First-principles data

1. non-crystalline Ga-Zn oxide of metal composition Ga:Zn = 1:1, Ga atom (bonded to 5 O; 3.31 Å from the defect) at interstitial H (charge -1; as a hydroxyl; nearest metals Zn at 2.3 Å, Zn at 2.5 Å, Zn at 2.6 Å, Zn at 2.6 Å and Ga at 2.8 Å): HSE06 on r2SCAN geometries (remark: such values missed their lab check; a learned potential made the glass; metals trap two of the electrons) C_Q(⁷¹Ga) 10.9 MHz
2. non-crystalline In-Ga oxide of metal composition In:Ga = 1:2, Ga atom (bonded to 4 O; 3.76 Å from the defect) at an O vacancy (charge +2; the missing O was bonded to 2 In and 1 Ga; nearest metals In at 2.1 Å, Ga at 2.2 Å, In at 2.5 Å, In at 2.9 Å and In at 3.1 Å): r2SCAN (remark: such values missed their lab check; a learned potential made the glass; includes a lasting rearrangement of the glass) C_Q(⁷¹Ga) -17.2 MHz, EFG asymmetry parameter η 0.76
3. non-crystalline In–Ga–Zn oxide with [In]:[Ga]:[Zn] = 4:1:1, Ga atom (bonded to 4 O; 3.65 Å from the defect) at interstitial H (charge -1; as H on metal; nearest metals Zn at 1.8 Å, In at 1.8 Å, Zn at 3.2 Å, Ga at 3.4 Å and Ga at 3.7 Å): LAK on r2SCAN geometries (remark: such values missed their lab check; a learned potential made the glass; usually not the lowest form at this charge; includes a lasting rearrangement of the glass) C_Q(⁷¹Ga) 16.3 MHz
4. non-crystalline Ga-Zn oxide of metal composition Ga:Zn = 2:1, Ga atom (bonded to 4 O; 3.78 Å from the defect) at interstitial H (charge -1; as a hydroxyl; nearest metals Ga at 2.3 Å, Zn at 2.4 Å, Ga at 2.5 Å, Ga at 2.5 Å and Zn at 2.7 Å): LAK on r2SCAN geometries (remark: such values missed their lab check; a learned potential made the glass; metals trap two of the electrons; includes a lasting rearrangement of the glass) C_Q(⁷¹Ga) 16.9 MHz
5. non-crystalline In–Ga–Zn oxide with [In]:[Ga]:[Zn] = 3:2:1, Ga atom (bonded to 5 O; 2.38 Å from the defect) at interstitial H (charge -1; as a hydroxyl; nearest metals Zn at 2.4 Å, Ga at 2.4 Å, Ga at 2.5 Å, Ga at 2.7 Å and In at 2.9 Å): LAK on r2SCAN geometries (remark: such values missed their lab check; a learned potential made the glass; metals trap two of the electrons, and in HSE06 such forms are almost never as stable as charge +1; includes a lasting rearrangement of the glass; the sign means little, as η is near 1) C_Q(⁷¹Ga) -21.2 MHz
6. non-crystalline In–Ga–Zn oxide with [In]:[Ga]:[Zn] = 1:2:1, Ga atom (with a share of the trapped electrons; neighbours O at 1.87, 1.94 and 1.99 Å; nearest metal Ga at 2.57 Å; 1.54 Å from the defect) at an O vacancy (charge 0; the missing O was bonded to 1 In and 2 Ga; nearest metals Ga at 1.4 Å, Ga at 1.5 Å, In at 3.3 Å, In at 3.4 Å and Ga at 3.5 Å): r2SCAN (remark: such values missed their lab check; a learned potential made the glass; includes a lasting rearrangement of the glass) C_Q(⁷¹Ga) -24.1 MHz, EFG asymmetry parameter η 0.44
7. amorphous In-Ga oxide (In:Ga = 1:5), Ga atom (bonded to 5 O; 2.45 Å from the defect) at interstitial H (charge +1; as a hydroxyl; nearest metals Ga at 2.3 Å, Ga at 2.5 Å, In at 2.8 Å, Ga at 2.8 Å and In at 3.3 Å): HSE06 on r2SCAN geometries (remark: such values missed their lab check; a learned potential made the glass; includes a lasting rearrangement of the glass) C_Q(⁷¹Ga) 19.2 MHz
8. Ga2O3 in the amorphous phase, Ga atom (bonded to 4 O; 2.53 Å from the defect) at an O vacancy (charge +2; the missing O was bonded to 2 Ga; nearest metals Ga at 2.5 Å, Ga at 2.9 Å, Ga at 3.2 Å, Ga at 3.4 Å and Ga at 3.6 Å): LAK on r2SCAN geometries (remark: such values missed their lab check; a learned potential made the glass; includes a lasting rearrangement of the glass) C_Q(⁷¹Ga) 12.4 MHz
9. amorphous In-Ga-Zn oxide (In:Ga:Zn = 1:4:1), Ga atom (bonded to 4 O; 2.64 Å from the defect) at an O vacancy (charge +2; the missing O was bonded to 2 Ga and 1 Zn; nearest metals Ga at 2.3 Å, Zn at 2.4 Å, Ga at 2.6 Å, Ga at 3.5 Å and Ga at 3.6 Å): r2SCAN (remark: such values missed their lab check; a learned potential made the glass) C_Q(⁷¹Ga) 23.6 MHz, EFG asymmetry parameter η 0.77
10. amorphous Ga-Zn oxide (Ga:Zn = 5:1), Ga atom (bonded to 3 O and 1 H; to 4 O without the defect; 1.73 Å from the defect) at an O vacancy holding one H (charge +1; as H on metal; the missing O was bonded to 3 Ga; nearest metals Ga at 1.6 Å, Ga at 1.9 Å, Ga at 3.0 Å, Ga at 3.2 Å and Ga at 3.6 Å): LAK on r2SCAN geometries (remark: such values missed their lab check; a learned potential made the glass; includes a lasting rearrangement of the glass) C_Q(⁷¹Ga) -32.2 MHz
11. amorphous In-Ga-Zn oxide (In:Ga:Zn = 3:1:1), Ga atom (bonded to 4 O; 3.60 Å from the defect) at an O vacancy (charge 0; the missing O was bonded to 2 In and 1 Ga; nearest metals In at 1.6 Å, Ga at 1.7 Å, In at 2.2 Å, In at 3.1 Å and Zn at 3.5 Å): LAK on r2SCAN geometries (remark: such values missed their lab check; a learned potential made the glass) C_Q(⁷¹Ga) 16.8 MHz
12. non-crystalline In–Ga–Zn oxide with [In]:[Ga]:[Zn] = 2:1:3, Ga atom (bonded to 4 O; 3.51 Å from the defect) at an O vacancy (charge +2; the missing O was bonded to 2 In and 2 Zn; nearest metals In at 2.3 Å, In at 2.6 Å, Zn at 2.7 Å, Zn at 3.0 Å and Zn at 3.1 Å): r2SCAN (remark: such values missed their lab check; a learned potential made the glass) C_Q(⁷¹Ga) -7.0 MHz, EFG asymmetry parameter η 0.69
13. non-crystalline In–Ga–Zn oxide with [In]:[Ga]:[Zn] = 5:1:6, Ga atom (bonded to 4 O; 3.52 Å from the defect) at an O vacancy holding one H (charge +1; as H on metal; the missing O was bonded to 3 In; nearest metals In at 2.1 Å, In at 2.3 Å, In at 2.5 Å, Zn at 3.4 Å and In at 3.5 Å): r2SCAN (remark: such values missed their lab check; a learned potential made the glass) C_Q(⁷¹Ga) 27.1 MHz, EFG asymmetry parameter η 0.36
14. non-crystalline In-Ga oxide of metal composition In:Ga = 1:1, Ga atom (bonded to 4 O; to 5 O without the defect; 2.47 Å from the defect) at an O vacancy holding one H (charge -1; as H on metal; the missing O was bonded to 2 In and 2 Ga; nearest metals Ga at 2.3 Å, In at 2.3 Å, Ga at 2.5 Å, In at 2.7 Å and Ga at 2.8 Å): r2SCAN (remark: such values missed their lab check; a learned potential made the glass; it may ionize in a larger cell; metals trap two of the electrons, and in HSE06 such forms are almost never as stable as charge +1) C_Q(⁷¹Ga) 34.6 MHz, EFG asymmetry parameter η 0.24
15. non-crystalline In–Ga–Zn oxide with [In]:[Ga]:[Zn] = 1:3:2, Ga atom (bonded to 4 O; to 5 O without the defect; 2.00 Å from the defect) at an O vacancy (charge 0; the missing O was bonded to 1 In, 1 Ga and 2 Zn; nearest metals In at 1.5 Å, Zn at 1.8 Å, Ga at 2.0 Å, Zn at 2.5 Å and Ga at 3.6 Å): HSE06 on r2SCAN geometries (remark: such values missed their lab check; a learned potential made the glass) C_Q(⁷¹Ga) 18.5 MHz
16. non-crystalline In–Ga–Zn oxide with [In]:[Ga]:[Zn] = 2:3:1, Ga atom (bonded to 4 O; to 5 O without the defect; 2.68 Å from the defect) at interstitial H (charge +1; as a hydroxyl; nearest metals Ga at 2.4 Å, Ga at 2.7 Å, Ga at 2.7 Å, Ga at 3.4 Å and In at 3.5 Å): LAK on r2SCAN geometries (remark: such values missed their lab check; a learned potential made the glass) C_Q(⁷¹Ga) 23.5 MHz